r²SCAN+rVV10 run on ZnMgTe2 (I-42d), neutral Te vacancy defect (v_Te) finished: M_tot(with vacancy) − M_tot(pristine) = 0.00 Bohr magnetons
r²SCAN+rVV10 run on Ba4SbTe2Br (I4/mmm), neutral Br vacancy defect (v_Br) finished: M_tot(with vacancy) − M_tot(pristine) = 1 Bohr magnetons
DFT (r2SCAN) run on Ti2La2O7 (P2_1), neutral O vacancy defect (v_O) finished: M_tot(with vacancy) − M_tot(pristine) = 0.00 Bohr magnetons
DFT (r2SCAN) run on PdNiSi2 (P2_1/m), neutral Ni vacancy defect (v_Ni) finished: M_tot(with vacancy) − M_tot(pristine) = 0.00 Bohr magnetons
r²SCAN+rVV10 run on galenobismutite (Bi2PbS4), neutral Bi vacancy defect (v_Bi) finished: M_tot(with vacancy) − M_tot(pristine) = 1 Bohr magnetons
DFT (r2SCAN) run on Al8Ni9Si8 (F-43m), neutral Ni vacancy defect (v_Ni) finished: M_tot(with vacancy) − M_tot(pristine) = 0.00 Bohr magnetons
hybrid DFT (HSE06) run on LiCa4AgAs2Se2 (Pmmn), neutral Se vacancy finished: M_tot(with vacancy) − M_tot(pristine) = 0.00 Bohr magnetons
DFT (r2SCAN) run on Re5VN3 (P6_3mc), neutral N vacancy defect (Va_N) finished: M_tot(with vacancy) − M_tot(pristine) = 0.00 Bohr magnetons
r²SCAN+rVV10 run on VAg3Se4 (P-43m), neutral Ag vacancy defect (Va_Ag) finished: M_tot(with vacancy) − M_tot(pristine) = 0.00 Bohr magnetons
DFT (r2SCAN) run on ZnBiBa2O6 (Fm-3m), neutral O vacancy defect (v_O) finished: M_tot(with vacancy) − M_tot(pristine) = -2.94 Bohr magnetons
DFT (r2SCAN) run on YIr2Si2 (I4/mmm), neutral Y vacancy finished: M_tot(with vacancy) − M_tot(pristine) = 0.00 Bohr magnetons
r²SCAN+rVV10 run on BiLi3O4 (P4_2/mnm), neutral O vacancy defect (v_O) finished: M_tot(with vacancy) − M_tot(pristine) = 0.00 Bohr magnetons
r²SCAN+rVV10 run on NO2SbF6 (Cmmm), neutral Sb vacancy defect (v_Sb) finished: M_tot(with vacancy) − M_tot(pristine) = 1 Bohr magnetons
r²SCAN+rVV10 run on Tm12SbTe20 (P2/m), neutral Te vacancy defect (v_Te) (remark: 4f moments left out) finished: M_tot(with vacancy) − M_tot(pristine) = 0.00 Bohr magnetons
DFT (r2SCAN) run on Mg10AlSi8AsP20 (I-4), neutral Mg vacancy finished: M_tot(with vacancy) − M_tot(pristine) = 0.00 Bohr magnetons
DFT (r2SCAN) run on InBaO3 (Pm-3m), neutral O vacancy defect (v_O) finished: M_tot(with vacancy) − M_tot(pristine) = -2.02 Bohr magnetons
DFT (r2SCAN) run on Ag8Ir8O27 (R3m), neutral O vacancy finished: M_tot(with vacancy) − M_tot(pristine) = 0.00 Bohr magnetons
r²SCAN+rVV10 run on BiTlS2 (R-3m), neutral Bi vacancy defect (v_Bi) finished: M_tot(with vacancy) − M_tot(pristine) = 0.00 Bohr magnetons
DFT (r2SCAN) run on Ge5O25As6 (R-3), neutral O vacancy defect (v_O) finished: M_tot(with vacancy) − M_tot(pristine) = 0.00 Bohr magnetons
r²SCAN+U run on Ni2Rb2C6O15 (R-3c), neutral O vacancy defect (v_O) finished: M_tot(with vacancy) − M_tot(pristine) = 0.00 Bohr magnetons
r²SCAN+rVV10 run on BiLaSrTe (F-43m), neutral Te vacancy defect (v_Te) finished: M_tot(with vacancy) − M_tot(pristine) = 1.01 Bohr magnetons
DFT (r2SCAN) run on Si3As2O9 (I-43m), neutral O vacancy defect (v_O) finished: M_tot(with vacancy) − M_tot(pristine) = 0.00 Bohr magnetons
r²SCAN+rVV10 run on GeNb2Te4 (P2_1/c), neutral Ge vacancy defect (v_Ge) finished: M_tot(with vacancy) − M_tot(pristine) = 0.00 Bohr magnetons
DFT (r2SCAN) run on ZrHfBa2O6 (Fm-3m), neutral O vacancy defect (v_O) finished: M_tot(with vacancy) − M_tot(pristine) = 0.00 Bohr magnetons